First-principles data

Crystal & Symmetry & System & Theory & Remark & Result \\
\hline
gaseous CoMe(CO)3 & - & name: tricarbonyl(methyl)cobalt & B2GP-PLYP-D3(BJ)//ωB97X-D3(BJ) & not checked against measurements; the double hybrid and the other functionals disagree; a ground state's spin is unsure; spin-contaminated & vertical electron affinity EA_v 0.15 eV; adiabatic electron affinity E$_{ea}$ 0.38 eV \\
amorphous In-Ga oxide (In:Ga = 1:2) & - & Ga atom (bonded to 4 O at 1.80 to 1.88 Å), defect-free, quenched sample 2 & r2SCAN with semicore states & such values missed their lab check; a learned potential made the glass; the sign means little, as η is near 1 & NQCC C_Q for Ga-71 -13.1 MHz \\
HfF4(100) & - & reaction Hf(NH3)* + NH3(g) → Hf(NH3)2* at a top Hf atom (originally bonded to 6 F), 1.52 nm² cell & r2SCAN+rVV10 & not checked against measurements & energy of reaction for ligand uptake -1.21 eV \\
surface reaction CH$_3$CH(ad) → CH$_3$(ad) + CH(ad) on Si-terminated TiSi$_2$(021) (C49 phase, axis order a < c < b) & - & - & rev-vdW-DF2 & - & breaking C–C bond length in the transition state 2.05 Å; TS imaginary mode frequency with a frozen slab (absolute value) 550 cm^-1; net adsorbate charge at the transition state from Bader analysis -1.29 e; ZPE correction to the forward barrier -0.10 eV \\
SiH3(NMe2) adsorbed on Si(100)-(2×1), with one Cl on each dimer atom & - & adsorbed without dissociation, 0.85/nm² & rev-vdW-DF2//r2SCAN+rVV10 & not checked against measurements & binding energy to the surface (negative if bound) -0.30 eV \\
MoC & P$\bar{6}$m2 & molybdenum vacancy migration, native-atom diffusion, not impurity diffusion & optB86b-vdW on r2SCAN geometries & not checked against measurements; activation energies built on it missed their lab check & 3D migration barrier 3.16 eV \\
OH-terminated wurtzite ZnO(0001) with a bridging hydroxyl density of 5.6 nm⁻² & - & reaction Hf(NMe2)4 → Hf(NMe2)3* + NMe2* (with further changes of bonds; Hf(NMe2)4 = tetrakis(dimethylamido)hafnium), 1.08 nm² surface unit cell & HSE06-D3(BJ)//r2SCAN+rVV10 & r2SCAN+rVV10 missed its lab check on barriers; crowded by its periodic images; includes a rearrangement of the surface; the polar slab has an unscreened field; the saddle may be that of another motion & energy barrier with respect to the adsorbed state 0.43 eV \\
amorphous Si$_3$N$_4$ with 4.3 NH$_2$ and 4.3 NH per 100 Å² of surface & - & reaction RuO4 → RuO4* (in which the surface's Si-N bond parts) at a full inhibitor layer of acetic acid (bound by AcOH + NH2* → C2H3O2* + NH3; 4.3 per nm²), less one molecule per cell,, in-plane cell area 1.16 nm², pressure of the gas 10 Pa & transition-state theory on rev-vdW-DF2//r2SCAN+rVV10 & not checked against measurements; an upper limit; from a constrained structure, not a true saddle; its edge-sharing tetrahedra may be unusually reactive; one patch of a glass that a learned potential made; other bonds change too; the slab has a lower form; the true top may be higher; with estimated vibrations & common logarithm of the forward reaction rate coefficient (per second, from the adsorbed state) at 250 °C -6.0 \\
wurtzite Al$_{0.67}$Sc$_{0.33}$N with 2.08% Lu on the cation sublattice & - & unstressed, disorder represented by a single Al$_{31}$Sc$_{16}$LuN$_{48}$ quasirandom cell & r2SCAN+rVV10 & this method missed its lab check & ordinary component of the high-frequency dielectric tensor, E ⊥ c 5.03; ε$_∞$ parallel to c 5.26 \\
dissociative electron attachment to gas-phase NbOCl$_3$ yielding NbCl$_3$⁻ + O & - & - & B2GP-PLYP-D3(BJ)//ωB97X-D3(BJ) & not checked against measurements & thermochemical threshold at 0 K 5.71 eV \\
rock-salt MgO with 1 Be for Mg in 16 formula units & - & (001) film clamped to the lattice of NbN, space group Cm, pseudocubic axes a ≤ b, single domain at 0 K and fixed strain & r2SCAN+rVV10 with PBEsol's Born charges and ε∞ & not checked against measurements; r2SCAN+rVV10 missed a lab check of how strain shifts anatase's soft mode; r2SCAN+rVV10 misses the rise in permittivity seen in real (Be,Mg)O films & out-of-plane induced polarization at 1 MV/cm (softer sense) 0.56 μC/cm2; stored energy density at an out-of-plane field of 1 MV/cm in the softer direction 0.28 J/cm³ \\
the aqueous cleavage of the Si-O bond of Si(OH)3-OAl(OH)3⁻ (a cluster model of a silicate of Al) by HF with H3O⁺ & - & 3 further explicit waters, etchant at 1 mol/L, its parts already together, associative path & ωB97M-V/SMD//B3LYP-D4 & this method missed its lab check; the metal has fewer neighbors than in many solids, so may react far more easily than its film; the metal may hold too few waters; forms with a further bridge, which can be much lower, were left out & gas-phase electronic contribution to ΔG‡ at 25 °C 50.4 kJ mol⁻¹; continuum solvation term of the activation Gibbs energy ΔG‡ at 25 °C -15.0 kJ mol⁻¹; zero-point component ΔE$_{ZPE}$ of the Gibbs activation energy at 25 °C 6.9 kJ mol⁻¹; thermal contribution to the activation enthalpy (excluding zero-point energy) at 25 °C -4.9 kJ mol⁻¹; activation entropy term −TΔS‡ at 25 °C 12.2 kJ mol⁻¹ \\
clean Pt(111) & - & HfCl4 adsorbed on a full inhibitor layer of acetic acid (bound by AcOH → C2H3O2* + ½ H2; 7.2 per nm²), in-plane cell area 1.67 nm², pressure of the gas 10 Pa & transition-state theory on optB88-vdW//r2SCAN+rVV10 & not checked against measurements; with estimated vibrations & log10 of the equilibrium site occupancy (fraction of sites) by the intact molecule at 250 °C, neglecting reactions -9.3 \\
gaseous Mg(allyl)2⁺ & - & doublet, cation of: bis(allyl)magnesium & ωB97X-D3(BJ) & - & net Hirshfeld charge on the Mg atom 0.63 e; least positive Hirshfeld charge on one allyl ligand -0.09 e; most positive Hirshfeld charge on one allyl ligand 0.45 e; spin population (Hirshfeld) of the magnesium atom 0.07; lowest Hirshfeld spin population on one allyl ligand 0.00; highest Hirshfeld spin population on one allyl ligand 0.92 \\
B1 TiC & - & hydrogen interstitial migration, path: the lowest for long-range travel & DFT (PBEsol) & a doubtful electronic state; not checked against measurements & diffusion barrier at -1.5% volume change under isotropic (hydrostatic) strain 0.334 eV; diffusion barrier at +1.5% volume change under isotropic (hydrostatic) strain 0.384 eV; hopping barrier for (001) biaxial strain of -2% 0.307 eV; hopping barrier for (001) biaxial strain of +2% 0.411 eV; migration barrier E$_m$, uniaxially stressed along [100] to -1% strain 0.348 eV; migration barrier E$_m$, uniaxially stressed along [100] to +1% strain 0.370 eV \\
K adatom on a free-standing 1T-ZrS$_2$ monolayer containing a single top-layer S vacancy & - & - & HSE06+rVV10 on r2SCAN+rVV10 geometries & the same calculation in r2SCAN+rVV10 missed its lab check & E$_{bind}$ at the most favourable binding site, free-atom reference, positive when bound 2.69 eV; transition-state energy relative to the isolated atom, for passage through the sheet 1.17 eV; energy relative to an adatom on the pristine sheet at its deepest site 0.15 eV; transition-state energy for passing through the sheet, relative to an adatom on the pristine sheet 4.01 eV \\
Sn-substitutional S in freestanding ML 1T-SnS$_2$ & - & - & dielectric-dependent range-separated hybrid r2SCAN & such values missed their lab check & (+2/0) transition level above the valence band 1.03 eV; (+2/0) transition level below the conduction band 2.56 eV; absolute (+2/0) transition level (vacuum level = 0) -7.00 eV \\
Si substituting for Co at the coincidence interface of Si-terminated CoSi2(111) with Ta-terminated WC-type TaN(0001) & - & 1 antisite/0.86 nm², 7:12 surface-cell match, twist angle 10.9°, strain in TaN of -2.2% and -2.2% & RPBE & the same calculation in r2SCAN missed its lab check; an idealized interface, with no sites tried inside the TaN; the conductor would break within itself first & Rice–Wang ΔW$_{sep}$ per antisite atom (CoSi$_2$ fracture surface, < 0 embrittling) -0.78 eV \\
ZrCl & R-3m & r2SCAN structure & r2SCAN + Boltzmann transport with a constant mean free path & this method missed its lab check; without dispersion, so weakly bound layers or chains may lie too far apart; the lattice has imaginary phonons at 295 K in one or more functionals; the mean Hall coefficient's sign depends on the scattering that is assumed; so anisotropic that a polycrystal's value can lie far from the mean; numerically unsure, as it hardly conducts in one direction & ordinary R$_H$ at 295 K (H ∥ a, low-field limit, negative if electron-like) -163 ×10⁻¹⁰ m³/C; initial slope dρ_H/dB of the ordinary Hall resistivity at 295 K for B ∥ c (negative if electron-like) -26.4 ×10⁻¹⁰ m³/C; orientationally averaged weak-field ordinary Hall coefficient at 295 K -117 ×10⁻¹⁰ m³/C \\
α-AlF$_3$(01$\bar{1}$2), five-coordinated site & - & ligand transfer F* + GeCl4 → Cl* + GeFCl3, which hands Cl to a top Al atom (originally bonded to 5 F), surface unit cell of 1.92 nm² & ωB97M-V//r2SCAN+rVV10 & not checked against measurements; the ligand ends on another atom & reaction energy from the separated reactants to the separated products 0.41 eV; desorption energy (E$_{des}$) of the gas-phase product 0.79 eV \\
amorphous InGaZnO$_4$ surface bearing 6.9 OH per square nanometre & - & etch step *In + *OH + HCl(g) → *In-Cl + H2O(g) (HCl turning OH into H2O, with its Cl going to In), surface unit cell of 1.16 nm² & RPBE//r2SCAN+rVV10 & not checked against measurements; no saddle was found; one patch of a glass that a learned potential made; the barrier from the intact adsorbed state is unknown; the surface is metastable, as it has a lower form & effective barrier including desorption, defined as the largest rise from any state to a later state 0.26 eV \\
the first transition state in the aqueous cleavage of the Si-N bond of Si(NHSiH3)2F-NHSiH3 (a cluster model of silicon nitride) by HF2⁻ with NH4⁺ & - & 3 further explicit waters, etchant at 1 mol/L, its parts already together, associative path; at this point: Si-F forms & ωB97M-V/SMD//B3LYP-D4 & - & WBI of the Si–N bond to the leaving group 0.78; q$_{IAO}$(central Si) 1.82 e; intrinsic atomic orbital (IAO) charge of the departing nitrogen -1.19 e; Wiberg index of the developing Si···F bond 0.14 \\
an isolated pair of neutral Sn atoms & - & lowest electronic state found, relative to the separate atoms & scalar-relativistic PBE0 & not checked against measurements & pair interaction energy at an interatomic distance of 0.8 Å 708.2 eV; pair interaction energy at an interatomic distance of 0.9 Å 452.6 eV; pair interaction energy at an interatomic distance of 1 Å 287.6 eV; pair interaction energy at an interatomic distance of 1.1 Å 182.2 eV; pair interaction energy at an interatomic distance of 1.2 Å 115.9 eV; pair interaction energy at an interatomic distance of 1.3 Å 74.44 eV \\
RhAl & Pm-3m & free-standing 0.82 nm diameter [100] nanowire, 12 atoms per repeat, as Al6Rh6 & r2SCAN meta-GGA & - & N(E$_F$) 0.463 states/(eV atom) \\